When an N atom (in C8H25N4Sn; bonded to 2 C and Sn, and to Hf of the surface) of reacted Sn(NMe2)4 (turned into C8H25N4Sn (with H from the slab, on Hf and O)) on hydroxylated m-HfO₂(-111) with 2.3 terminal OH, 2.3 bridging OH and 2.3 H₂O per nm² (adsorption density 0.76 nm⁻²) is calculated with PBEsol ΔSCF on r²SCAN+rVV10 geometries (remark: its lab check passed, but had no case like this; other products may be lower), the N 1s binding energy (referenced to the vacuum level of the adsorbate-free surface, calibrated to one measured line) is 403.07 eV. We ran r²SCAN on B bound to the Ta vacancy in Ta₄N₅ in I4/m (boron with 3 N in its first coordination shell) and found that its d_min(B-N) is 1.49 Å and its off-center displacement of B from the vacancy at the nearest ideal Ta site is 1.00 Å. We ran r²SCAN ΔSCF on r²SCAN+rVV10 geometries on a surface Ru atom (bonded to 3 H and 9 Ru, and to C of the adsorbate; 0.3 Å above the adsorbate-free surface's top heavy atom) beside intact adsorbed CF3 on Ru(0001), with a full layer of H in fcc hollows (coverage 0.99 per nm²) (remark: its lab check passed, but had no case like this; at best metastable, as a reacted form is lower) and found that its Ru 3d5/2 binding energy (referenced to the Fermi level, calibrated to one measured line) is 279.94 eV, its ΔEB(Ru 3d5/2) relative to the substrate line is -0.05 eV, its Ru 3d5/2 initial-state shift vs. the substrate line is -0.15 eV and its final-state (screening) contribution to the Ru 3d5/2 binding energy shift from the substrate line is 0.10 eV. When the reaction MoHCp(CO)3* → MoH(cyclo[CCHCHCHCH])(CO)3* + H* on Mo(110) precovered with 11.4 O per nm² (1.75 nm² surface supercell) is calculated with rev-vdW-DF2 (remark: the layer has a lower arrangement that the search missed; the barrier may be far too high, as the path may not begin at the reactant's lowest pose), the carbon-hydrogen distance in the activated complex (bond being broken) is 1.62 Å, the ν‡ (magnitude of the imaginary frequency, fixed slab) is 856 cm-1, the net atomic Bader charges summed over the adsorbate in the transition state is -1.28 e and the ZPE(TS) − ZPE(reactant state) is -0.16 eV. We ran ωB97M-V/SMD//B3LYP-D4 on the first-formed intermediate in the aqueous reaction of OH⁻ with the SiGe model cluster GeH₂F-SiH₃ that breaks the germanium–silicon bond (3 further explicit waters, etchant at 1 mol/L, associative path; at this point: adduct) and found that its Wiberg bond order between the central Ge and the leaving Si is 0.97, its IAO atomic charge at the Ge centre is 0.67 e, its IAO-derived partial atomic charge on the Si being displaced is 0.40 e and its new-bond Ge–O Wiberg index is 0.54. We ran r²SCAN on an O atom (bonded to 4 In; 3.28 Å from the defect) at interstitial H (charge -1; as H on metal; nearest metals Ga at 1.6 Å, In at 2.9 Å, In at 3.1 Å, Zn at 3.2 Å and In at 3.3 Å) in amorphous oxide with a metal composition of In:Ga:Zn = 10:1:1 (remark: not checked against measurements; a learned potential made the glass; the structure isn't a minimum in HSE06; usually not the lowest form at this charge; without the cell's charged background, about 0.2 eV higher per unit of positive charge; with the core hole its sign may differ) and found that its initial-state contribution to the O 1s binding energy shift from the average over O atoms in the defect-free film is 0.68 eV and its initial-state O 1s core-level binding energy shift relative to the same atom in the defect-free structure is 0.04 eV. We ran rev-vdW-DF2//r²SCAN+rVV10 on the reaction Si(HCOO)* + HCOOH(g) → Si(HCOO)2* + H* (on O) at a top Si atom (originally bonded to 4 O) on amorphous SiO₂ (1.4 free OH per nm²) (surface unit cell of 1.45 nm²) (remark: not checked against measurements; a state may be metastable; another Si also takes a fifth neighbour, which the equation doesn't show; one patch of a glass that a learned potential made; the site is in a strained three-membered ring; the surface is metastable, as it has a lower form) and found that its reaction energy of the ligand uptake step is -0.50 eV. When an O atom (neighbours Ga at 1.86 Å (which has 4 O), Ga at 1.89 Å (3 O), Zn at 1.98 Å (4 O); 3.09 Å from the defect) at an O vacancy holding one H (charge 0; as H on metal; the missing O was bonded to 3 Ga; nearest metals Ga at 1.8 Å, Ga at 2.1 Å, Ga at 2.3 Å, Zn at 2.8 Å and Ga at 3.1 Å) in amorphous oxide with a metal composition of In:Ga:Zn = 1:4:1 is calculated with r²SCAN (remark: not checked against measurements; a learned potential made the glass; this form is never the stable one in HSE06), the ¹⁷O isotropic hfcc is -97.0 MHz, the principal ¹⁷O hyperfine coupling constant of smallest magnitude is -87.0 MHz, the principal ¹⁷O hyperfine coupling constant of intermediate magnitude is -88.0 MHz and the ¹⁷O hyperfine coupling Azz (largest-magnitude principal value) is -115 MHz.